Computed values

| Formula | Symmetry | System | Method | Remark | Result |
|---|---|---|---|---|---|
| amorphous Ta2O5 with 4.7 OH per nm² | - | reaction MoCl5 → MoCl4* + Cl* at a full inhibitor layer of aniline (bound by aniline + OH* → C6H6N* + H2O; 3.9 per nm²), less one molecule per cell,, 1.27 nm² cell | rev-vdW-DF2//r²SCAN+rVV10 | not checked against measurements; a product has no bond to the surface, and might desorb; one patch of a glass that a learned potential made; the slab has a lower form | E(adsorbed products) − E(separated reactants) -0.72 eV |
| clean CoSi2(111) with the surface stacking sequence Si/Co/Si | - | surface Co atom (bonded to 7 Si, and to S of the adsorbate; 0.3 Å below the adsorbate-free surface's top heavy atom) beside intact adsorbed EtSH, coverage = 0.91/nm2 | PBEsol ΔSCF on r²SCAN+rVV10 geometries | its lab check passed, but had no case like this | Co 2p3/2 binding energy shift relative to the substrate peak -0.13 eV |
| beta-Ga2O3 | No. 12 | V_Ga–H_i center, charge -1, at a 4-fold site of Ga, Cs symmetry, local vibrational mode: the highest of 2, mainly a stretch of O-H | r2SCAN | - | KE(defect H)/KE(mode) 0.94; squared amplitude of the normalised mass-weighted eigenvector on one O atom at a distance of 0.97 Å from the defect H 0.06 |
| chlorine–strontium neutral-atom pair in isolation | - | lowest electronic state found, relative to the separated-atom limit | scalar-relativistic CCSD(T) | not checked against measurements | potential energy of interaction with the atoms 1.3 Å apart 41.43 eV; potential energy of interaction with the atoms 1.4 Å apart 28.73 eV; potential energy of interaction with the atoms 1.5 Å apart 19.32 eV; potential energy of interaction with the atoms 1.6 Å apart 12.40 eV; potential energy of interaction with the atoms 1.8 Å apart 3.696 eV; potential energy of interaction with the atoms 2 Å apart -0.817 eV |
| Ru2Al3 | No. 139 | vacancy-mediated Ru self-diffusion jump, migration path of 3.02 Å, initial-to-final site vector (0, 0, -0.21) in crystal coordinates | RPBE | not checked against measurements | saddle-point energy relative to the initial state 1.96 eV |
| N_O in amorphous In-Ga-Zn-O (In:Ga:Zn = 3:1:1) | - | on a threefold-coordinated O site with Ga (1.85, 1.95 Å) and In (2.16 Å) neighbors in the pristine host | HISS | a learned potential made the glass; not checked against measurements, and a related check on crystals missed; a single hole may be bound too weakly; one site in one model | correlation energy U 0.49 eV |
| monoclinic HfO2 | No. 14 | Ru_Hf center, charge -1, spin 1/2, about C1 symmetry, nucleus: Hf with 7 O at 2.04 to 2.24 Å, 3.15 Å from the atom with the most spin | PBEsol on HSE06 geometries | - | local spin population from Voronoi analysis 0.002 electrons |
| gas-phase oxidative addition Pt(acac)2 + H2O → PtH(acac)2(OH) | - | acac: acetylacetonate | r²SCAN-D4//ωB97X-D3(BJ) | the same calculation in ωB97M-V missed its lab check on transition metals' reaction enthalpies; a species has a lower, rearranged form | 298 K reaction enthalpy 72.8 kJ mol⁻¹ |
| gaseous Hf(OEt)3⁺ | - | singlet, cation of: triethoxohafnium | ωB97X-D3(BJ) | - | hafnium–oxygen distance (centre to ligand) 1.874 Å; O–Hf–O angle 112 deg |
| amorphous In-Zn oxide (In:Zn = 1:1) | - | In atom (bonded to 5 O; to 4 O without the defect; 2.70 Å from the defect) at interstitial H (charge +1; as a hydroxyl; nearest metals Zn at 2.3 Å, Zn at 2.5 Å, In at 2.7 Å, Zn at 2.7 Å and In at 2.9 Å) | r2SCAN | not checked against measurements; a learned potential made the glass; includes a lasting rearrangement of the glass; without the cell's charged background, about 0.2 eV higher per unit of positive charge; with the core hole its sign may differ | initial-state chemical shift of the In 1s binding energy from its mean in the defect-free film 0.28 eV; initial-state chemical shift of the In 1s XPS binding energy from the same atom's defect-free value 0.04 eV |
| Ir | No. 225 | step kink (step edge ∥ [011]) on the (100) surface, from the unreconstructed (11 -2 1) vicinal surface, kink spacing 8.1 Å, terrace width 9.9 Å | PBEsol | the same calculation in r2SCAN+rVV10 missed its lab check | E_kink 297 meV; estimated mean kink–kink distance for noninteracting thermal kinks at T = 25 °C 14000 nm; estimated mean kink–kink distance for noninteracting thermal kinks at T = 200 °C 200 nm; estimated mean kink–kink distance for noninteracting thermal kinks at T = 400 °C 23 nm |
| α-Si3N4 | - | Ar_i center | DD-RSH-CAM | the carriers may be the host's own; a lower state may be missing; a charge may not be stable; this method missed its lab check | (-2/0) transition level above the valence band 6.28 eV; (-2/0) transition level below the conduction band 0.97 eV |